Relaxed structures from a DFT study of AlMe2(OiPr) adsorbed on α-cristobalite SiO2(101) with 4.9 F per nm²

They can include metastable forms and reference structures, such as a clean host or a free molecule. Learned potentials proposed many of the starting structures, and made any amorphous part.

A slab (AlC5F8H21O57Si32), relaxed in r2SCAN+rVV10 with the first 40 atoms held:
124
Lattice="12.8567 0 0 -2.0524 12.6918 0 0 0 32" pbc="T T F"
H 7.08 2.814 5
H 3.353 5.987 5
H -0.375 9.16 5
H 8.755 12.333 5
H 1.73 0.184 5.474
H 10.859 3.357 5.474
H 7.132 6.53 5.474
H 3.405 9.703 5.474
O 5.86 1.102 6.332
O 2.133 4.275 6.332
O 11.262 7.448 6.332
O 7.535 10.621 6.332
Si 6.589 2.542 6.355
Si 2.862 5.715 6.355
Si -0.866 8.888 6.355
Si 8.264 12.061 6.355
Si 2.254 0.294 6.843
O 9.267 0.518 6.773
Si 11.383 3.467 6.843
O 5.539 3.691 6.773
Si 7.656 6.64 6.843
O 1.812 6.864 6.773
Si 3.929 9.813 6.843
O 10.941 10.037 6.773
O 0 2.816 6.898
O 9.129 5.989 6.898
O 5.402 9.162 6.898
O 1.675 12.335 6.898
Si 5.232 0.017 7.345
O 2.383 1.84 7.29
Si 1.505 3.19 7.345
O 11.512 5.013 7.29
Si 10.634 6.363 7.345
O 7.785 8.186 7.29
Si 6.907 9.536 7.345
O 4.058 11.358 7.29
O 7.806 2.577 7.414
O 4.078 5.75 7.414
O 0.351 8.923 7.414
O 9.48 12.096 7.414
Si 9.102 1.718 7.844
Si 5.373 4.892 7.844
Si 10.78 11.24 7.843
O 10.407 2.672 7.866
O 6.68 5.844 7.866
Si 1.643 8.061 7.852
O 2.953 9.012 7.867
O -0.773 12.193 7.864
O 5.281 0.658 8.828
O 1.597 3.794 8.835
O 10.671 7 8.828
O 6.943 10.165 8.835
O 8.892 1.11 9.322
O 5.137 4.318 9.332
O 1.403 7.49 9.347
O 10.584 10.664 9.336
O 1.902 11.619 10.245
Si 4.709 0.356 10.302
Si 1.053 3.637 10.342
Si 10.146 6.797 10.34
O 5.605 8.438 10.256
Si 6.352 9.873 10.306
O 0.157 2.288 10.406
O 9.374 5.377 10.396
O 3.661 1.5 10.733
O 0.249 4.969 10.686
O 9.111 7.986 10.698
O 5.297 11.025 10.71
Si 9.476 1.291 10.818
O 7.266 3.87 10.805
Si 5.777 4.466 10.81
Si 1.985 7.651 10.838
Si -1.695 10.897 10.828
O 10.966 0.675 10.907
O 3.462 6.996 10.921
O -0.238 10.218 10.967
O 9.575 2.839 11.229
O -1.528 12.468 11.172
Si 12.462 1.092 11.324
Si 8.756 4.215 11.32
O 5.853 6.015 11.269
Si 4.986 7.364 11.288
O 2.155 9.208 11.254
Si 1.295 10.564 11.3
O 5.9 0.377 11.39
O 2.252 3.558 11.423
O 11.373 6.904 11.383
O 7.53 9.916 11.409
O 8.511 0.476 11.819
Si 3.548 2.697 11.808
O 4.861 3.623 11.832
Si 8.898 9.155 11.785
O 10.135 10.184 11.847
Si 5.16 12.224 11.783
Si -0.447 5.764 11.932
O 1.02 6.96 11.957
F 11.306 4.579 12.212
F 5.071 8.018 12.719
F 1.417 11.209 12.731
F 12.503 1.559 12.829
F 8.648 4.708 12.813
F 8.75 8.528 13.218
F 4.967 11.628 13.221
F 3.359 2.108 13.251
H 3.332 5.385 13.487
O -0.053 5.783 13.605
Al 1.352 6.995 13.808
H 10.211 6.281 14.076
H -0.162 9.048 14.143
H 11.627 4.251 14.327
C 3.02 6.098 14.257
H 3.845 6.797 14.404
C 0.737 8.649 14.624
H 1.497 9.433 14.587
C 11.978 5.209 14.702
C 10.821 6.142 14.967
H 2.929 5.53 15.187
H 11.177 7.115 15.312
H 0.856 4.339 15.65
H 10.181 5.714 15.74
H 0.494 8.514 15.683
C 0.026 5.002 15.892
H 0.419 5.95 16.271
H -0.553 4.545 16.695

A slab (AlC5F8H21O57Si32), relaxed in r2SCAN+rVV10 with the first 40 atoms held:
124
Lattice="12.8567 0 0 -2.0524 12.6918 0 0 0 32" pbc="T T F"
H 7.08 2.814 5
H 3.353 5.987 5
H -0.375 9.16 5
H 8.755 12.333 5
H 1.73 0.184 5.474
H 10.859 3.357 5.474
H 7.132 6.53 5.474
H 3.405 9.703 5.474
O 5.86 1.102 6.332
O 2.133 4.275 6.332
O 11.262 7.448 6.332
O 7.535 10.621 6.332
Si 6.589 2.542 6.355
Si 2.862 5.715 6.355
Si -0.866 8.888 6.355
Si 8.264 12.061 6.355
Si 2.254 0.294 6.843
O 9.267 0.518 6.773
Si 11.383 3.467 6.843
O 5.539 3.691 6.773
Si 7.656 6.64 6.843
O 1.812 6.864 6.773
Si 3.929 9.813 6.843
O 10.941 10.037 6.773
O 0 2.816 6.898
O 9.129 5.989 6.898
O 5.402 9.162 6.898
O 1.675 12.335 6.898
Si 5.232 0.017 7.345
O 2.383 1.84 7.29
Si 1.505 3.19 7.345
O 11.512 5.013 7.29
Si 10.634 6.363 7.345
O 7.785 8.186 7.29
Si 6.907 9.536 7.345
O 4.058 11.358 7.29
O 7.806 2.577 7.414
O 4.078 5.75 7.414
O 0.351 8.923 7.414
O 9.48 12.096 7.414
Si 9.106 1.721 7.841
Si 5.373 4.891 7.843
Si 1.647 8.064 7.845
O 10.408 2.676 7.864
O 6.68 5.843 7.866
O 2.953 9.017 7.866
Si 10.774 11.236 7.853
O -0.773 12.186 7.866
O 5.26 0.636 8.839
O 1.561 3.844 8.822
O 10.726 6.957 8.84
O 6.939 10.167 8.831
O 8.913 1.136 9.33
O 5.148 4.284 9.319
O 1.415 7.486 9.333
O 10.542 10.68 9.355
O 0.213 2.117 10.209
Si 4.659 0.353 10.308
Si 0.977 3.54 10.29
Si 10.174 6.825 10.347
Si 6.394 9.962 10.336
O 1.836 11.621 10.268
O 9.242 5.5 10.424
O 5.62 8.543 10.382
O 3.614 1.516 10.703
O -0.069 4.686 10.721
O 9.431 8.197 10.681
O 5.37 11.162 10.688
Si 9.479 1.388 10.822
Si 5.732 4.465 10.813
O 3.52 7.042 10.849
Si 2.034 7.644 10.818
O 7.219 3.843 10.889
Si 11.095 10.854 10.857
O 10.94 0.721 10.982
O -0.298 10.175 10.98
O 9.643 2.967 11.137
O 5.838 6.013 11.225
Si 12.475 1.078 11.287
Si 8.71 4.27 11.312
Si 5.021 7.388 11.328
O 2.106 9.196 11.261
Si 1.236 10.543 11.308
O -1.569 12.415 11.257
O 5.837 0.39 11.412
O 2.157 3.551 11.389
O 11.357 6.713 11.443
O 7.602 10.046 11.397
O 8.443 0.679 11.833
Si 3.471 2.709 11.781
O 4.768 3.657 11.82
Si -0.191 5.867 11.811
O 1.106 6.814 11.841
Si 5.161 12.33 11.779
Si 8.682 8.942 11.929
O 10.076 10.225 11.962
F 7.649 7.694 12.185
F -0.23 1.758 12.7
F 1.359 11.177 12.744
F 8.741 4.693 12.83
F 4.966 7.892 12.819
F 3.279 2.109 13.217
F -0.369 5.263 13.249
F 5.03 11.705 13.214
O 9.04 9.013 13.607
Al 10.18 10.481 13.819
H 8.266 12.194 13.789
H 9.826 6.513 13.991
H -0.508 9.101 14.037
H 7.639 7.672 14.31
H 11.799 0.273 14.357
C 9.169 12.04 14.389
C -0.963 9.945 14.564
H -0.235 10.759 14.562
C 8.558 8.113 14.686
C 9.612 7.055 14.911
H 10.536 7.498 15.285
H 8.84 11.928 15.427
H 9.252 6.332 15.645
H -1.073 9.641 15.611
H 7.538 9.735 15.683
C 8.272 8.96 15.902
H 9.182 9.426 16.291
H 7.871 8.319 16.688

A slab (AlC5F8H21O57Si32), relaxed in r2SCAN+rVV10 with the first 40 atoms held:
124
Lattice="12.8567 0 0 -2.0524 12.6918 0 0 0 32" pbc="T T F"
H 7.08 2.814 5
H 3.353 5.987 5
H -0.375 9.16 5
H 8.755 12.333 5
H 1.73 0.184 5.474
H 10.859 3.357 5.474
H 7.132 6.53 5.474
H 3.405 9.703 5.474
O 5.86 1.102 6.332
O 2.133 4.275 6.332
O 11.262 7.448 6.332
O 7.535 10.621 6.332
Si 6.589 2.542 6.355
Si 2.862 5.715 6.355
Si -0.866 8.888 6.355
Si 8.264 12.061 6.355
Si 2.254 0.294 6.843
O 9.267 0.518 6.773
Si 11.383 3.467 6.843
O 5.539 3.691 6.773
Si 7.656 6.64 6.843
O 1.812 6.864 6.773
Si 3.929 9.813 6.843
O 10.941 10.037 6.773
O 0 2.816 6.898
O 9.129 5.989 6.898
O 5.402 9.162 6.898
O 1.675 12.335 6.898
Si 5.232 0.017 7.345
O 2.383 1.84 7.29
Si 1.505 3.19 7.345
O 11.512 5.013 7.29
Si 10.634 6.363 7.345
O 7.785 8.186 7.29
Si 6.907 9.536 7.345
O 4.058 11.358 7.29
O 7.806 2.577 7.414
O 4.078 5.75 7.414
O 0.351 8.923 7.414
O 9.48 12.096 7.414
Si 9.105 1.72 7.841
Si 5.374 4.892 7.844
Si 1.647 8.065 7.845
O 10.408 2.675 7.865
O 6.68 5.845 7.866
O 2.953 9.018 7.866
Si 10.772 11.234 7.852
O -0.774 12.184 7.867
O 5.267 0.639 8.838
O 1.564 3.841 8.822
O 10.709 6.969 8.837
O 6.943 10.176 8.826
O 8.908 1.129 9.328
O 5.162 4.289 9.324
O 1.424 7.489 9.335
O 10.533 10.659 9.346
O 0.25 2.091 10.212
Si 4.695 0.355 10.318
Si 0.992 3.526 10.294
Si 6.431 9.97 10.341
O 1.904 11.608 10.295
O 9.287 5.468 10.43
Si 10.183 6.817 10.353
O 5.678 8.541 10.407
O 3.638 1.504 10.722
O -0.064 4.659 10.731
O 9.387 8.147 10.72
O 5.388 11.151 10.706
Si 9.504 1.364 10.811
Si 5.76 4.463 10.815
O 3.561 7.042 10.81
Si 2.066 7.628 10.813
Si -1.724 10.82 10.831
O 10.964 0.689 10.935
O 7.245 3.834 10.885
O -0.249 10.162 10.901
O 9.67 2.939 11.136
O 5.874 6.009 11.235
O -1.552 12.38 11.237
Si 12.494 1.043 11.271
Si 8.74 4.244 11.312
Si 5.051 7.383 11.328
O 2.136 9.174 11.282
Si 1.268 10.522 11.301
O 5.885 0.413 11.408
O 2.181 3.547 11.384
O 11.4 6.73 11.412
O 7.664 10.09 11.372
O 8.49 0.653 11.844
Si 3.494 2.709 11.786
O 4.793 3.654 11.821
Si -0.168 5.86 11.802
O 1.155 6.772 11.828
Si 5.191 12.328 11.788
Si 8.696 8.969 11.959
O 10.191 10.122 11.966
F 7.627 7.763 12.277
F -0.252 1.713 12.691
F 1.308 11.144 12.75
F 8.773 4.658 12.832
F 4.95 7.876 12.822
F 3.299 2.12 13.227
F -0.367 5.273 13.245
F 5.037 11.711 13.225
O 9 9.137 13.648
Al 10.56 10.144 13.813
H -0.917 7.975 13.852
H 0.154 9.363 14.063
H 8.829 6.523 14.205
H 9.406 12.415 14.246
C -0.832 8.963 14.313
H 7.212 8.403 14.367
H -1.703 12.569 14.356
C 10.313 11.908 14.585
C 8.223 8.517 14.751
C 8.83 7.174 15.076
H 9.854 7.288 15.437
H -0.818 8.802 15.396
H 7.852 10.46 15.626
H 10.261 11.854 15.677
H 8.243 6.692 15.859
C 8.235 9.481 15.913
H 9.242 9.598 16.325
H 7.601 9.082 16.706

A slab (AlC5F8H21O57Si32), relaxed in r2SCAN+rVV10 with the first 40 atoms held:
124
Lattice="12.8567 0 0 -2.0524 12.6918 0 0 0 32" pbc="T T F"
H 7.08 2.814 5
H 3.353 5.987 5
H -0.375 9.16 5
H 8.755 12.333 5
H 1.73 0.184 5.474
H 10.859 3.357 5.474
H 7.132 6.53 5.474
H 3.405 9.703 5.474
O 5.86 1.102 6.332
O 2.133 4.275 6.332
O 11.262 7.448 6.332
O 7.535 10.621 6.332
Si 6.589 2.542 6.355
Si 2.862 5.715 6.355
Si -0.866 8.888 6.355
Si 8.264 12.061 6.355
Si 2.254 0.294 6.843
O 9.267 0.518 6.773
Si 11.383 3.467 6.843
O 5.539 3.691 6.773
Si 7.656 6.64 6.843
O 1.812 6.864 6.773
Si 3.929 9.813 6.843
O 10.941 10.037 6.773
O 0 2.816 6.898
O 9.129 5.989 6.898
O 5.402 9.162 6.898
O 1.675 12.335 6.898
Si 5.232 0.017 7.345
O 2.383 1.84 7.29
Si 1.505 3.19 7.345
O 11.512 5.013 7.29
Si 10.634 6.363 7.345
O 7.785 8.186 7.29
Si 6.907 9.536 7.345
O 4.058 11.358 7.29
O 7.806 2.577 7.414
O 4.078 5.75 7.414
O 0.351 8.923 7.414
O 9.48 12.096 7.414
Si 9.104 1.718 7.846
Si 5.377 4.893 7.844
Si 1.649 8.064 7.846
Si 10.778 11.237 7.845
O 10.409 2.673 7.866
O 6.681 5.846 7.866
O 2.953 9.019 7.865
O -0.775 12.193 7.866
O 5.25 0.647 8.836
O 1.533 3.822 8.832
O 10.671 6.993 8.833
O 6.938 10.16 8.835
O 8.902 1.128 9.332
O 5.179 4.302 9.331
O 1.45 7.469 9.331
O 10.575 10.64 9.328
Si 4.715 0.33 10.325
O 0.258 2.076 10.297
Si 0.978 3.521 10.315
O 9.401 5.241 10.285
Si 10.118 6.69 10.318
O 5.659 8.412 10.295
Si 6.386 9.855 10.321
O 1.93 11.584 10.294
O -0.071 4.662 10.75
O 9.06 7.829 10.742
O 5.329 10.995 10.746
Si 9.514 1.255 10.824
O 3.651 1.459 10.782
Si 5.801 4.439 10.818
Si 2.059 7.603 10.825
Si -1.67 10.774 10.82
O 10.991 0.606 10.877
O 7.273 3.789 10.875
O 3.532 6.948 10.881
O -0.198 10.117 10.878
O -1.527 12.325 11.25
Si 12.498 0.973 11.299
O 9.652 2.803 11.269
Si 8.781 4.153 11.301
O 5.921 5.981 11.273
Si 5.037 7.324 11.31
O 2.197 9.152 11.26
Si 1.309 10.489 11.302
O 5.935 0.369 11.376
O 2.205 3.554 11.365
O 11.327 6.727 11.385
O 7.6 9.892 11.382
O 8.548 0.444 11.819
Si 3.51 2.718 11.772
O 4.83 3.619 11.807
Si -0.227 5.879 11.803
O 1.075 6.818 11.824
Si 8.904 9.043 11.798
O 10.207 9.986 11.823
Si 5.183 12.21 11.803
F 8.829 4.774 12.745
F 12.542 1.564 12.755
F 5.079 7.933 12.757
F 1.339 11.09 12.754
F -0.43 5.298 13.243
F 8.702 8.466 13.238
F 4.972 11.63 13.24
H 6.598 2.027 13.343
F 3.293 2.186 13.257
H 2.472 5.141 13.609
H 4.192 5.503 13.81
H 8.17 2.585 13.966
C 7.158 2.284 14.246
H 6.302 4.249 14.326
C 3.298 5.139 14.325
H 7.224 1.391 14.872
C 6.439 3.389 15.007
H 3.044 5.896 15.074
Al 3.579 3.402 15.192
O 5.189 2.903 15.433
H 1.235 2.479 15.622
H 8.214 4.258 15.891
C 2.195 2.435 16.144
C 7.247 3.859 16.205
H 2.457 1.381 16.268
H 6.71 4.64 16.744
H 7.416 3.024 16.888
H 2.026 2.839 17.146

A slab (AlC5F8H21O57Si32), relaxed in r2SCAN+rVV10 with the first 40 atoms held:
124
Lattice="12.8567 0 0 -2.0524 12.6918 0 0 0 32" pbc="T T F"
H 7.08 2.814 5
H 3.353 5.987 5
H -0.375 9.16 5
H 8.755 12.333 5
H 1.73 0.184 5.474
H 10.859 3.357 5.474
H 7.132 6.53 5.474
H 3.405 9.703 5.474
O 5.86 1.102 6.332
O 2.133 4.275 6.332
O 11.262 7.448 6.332
O 7.535 10.621 6.332
Si 6.589 2.542 6.355
Si 2.862 5.715 6.355
Si -0.866 8.888 6.355
Si 8.264 12.061 6.355
Si 2.254 0.294 6.843
O 9.267 0.518 6.773
Si 11.383 3.467 6.843
O 5.539 3.691 6.773
Si 7.656 6.64 6.843
O 1.812 6.864 6.773
Si 3.929 9.813 6.843
O 10.941 10.037 6.773
O 0 2.816 6.898
O 9.129 5.989 6.898
O 5.402 9.162 6.898
O 1.675 12.335 6.898
Si 5.232 0.017 7.345
O 2.383 1.84 7.29
Si 1.505 3.19 7.345
O 11.512 5.013 7.29
Si 10.634 6.363 7.345
O 7.785 8.186 7.29
Si 6.907 9.536 7.345
O 4.058 11.358 7.29
O 7.806 2.577 7.414
O 4.078 5.75 7.414
O 0.351 8.923 7.414
O 9.48 12.096 7.414
Si 9.104 1.718 7.845
Si 5.374 4.888 7.847
Si 1.646 8.063 7.843
Si 10.781 11.241 7.831
O 10.407 2.674 7.866
O 6.678 5.845 7.867
O 2.951 9.017 7.866
O -0.774 12.196 7.865
O 5.274 0.661 8.825
O 1.557 3.836 8.825
O 10.648 7.003 8.837
O 6.95 10.111 8.863
O 8.923 1.111 9.33
O 5.177 4.248 9.313
O 1.403 7.475 9.323
O 10.591 10.637 9.307
Si 4.771 0.326 10.318
O 0.286 2.092 10.269
Si 1.037 3.519 10.316
O 2.068 11.542 10.294
O 9.441 5.307 10.386
Si 10.19 6.737 10.364
Si 6.481 9.861 10.394
O 5.74 8.437 10.481
O 3.604 6.948 10.648
Si 9.567 1.275 10.805
O 3.653 1.394 10.776
O 7.308 3.782 10.817
Si 5.802 4.372 10.799
O -0.015 4.642 10.784
Si 2.132 7.573 10.764
O -0.113 10.136 10.781
Si -1.579 10.807 10.754
O 5.438 11.027 10.802
O 11.037 0.605 10.857
O 9.198 7.885 10.895
O 9.715 2.832 11.201
O -1.433 12.359 11.174
Si 12.549 0.976 11.26
Si 8.797 4.152 11.299
O 5.855 5.898 11.274
Si 5.04 7.276 11.348
O 2.252 9.11 11.251
Si 1.388 10.457 11.265
O 6.006 0.418 11.35
O 2.266 3.525 11.361
O 11.469 6.773 11.35
O 7.733 9.972 11.418
O 8.604 0.517 11.85
Si 3.537 2.638 11.798
O 4.884 3.509 11.805
Si -0.125 5.887 11.8
O 1.224 6.758 11.823
O 10.332 10.066 11.806
Si 5.248 12.268 11.809
Si 9.022 9.131 11.904
F 12.594 1.526 12.735
F 7.145 7.559 12.661
F 1.355 11.037 12.73
F 8.784 4.639 12.793
F 4.641 7.731 12.805
F 3.299 2.105 13.252
F -0.377 5.366 13.26
F 5 11.746 13.268
O 9.027 8.807 13.541
H -1.03 9.116 13.492
H 10.417 11.308 13.888
H 11.295 7.63 14.316
Al 7.534 7.858 14.31
C 11.348 8.717 14.385
H 6.18 10.047 14.544
C 9.973 9.305 14.594
C 9.908 10.809 14.71
H 8.872 11.147 14.757
H 9.228 6.006 14.96
H 7.587 5.48 15.243
H -0.888 8.972 15.246
C 6.427 9.198 15.185
C 8.251 6.348 15.312
H 5.474 8.768 15.509
H 9.542 8.865 15.498
H 10.399 11.105 15.639
H 6.901 9.599 16.087
H 8.345 6.578 16.378
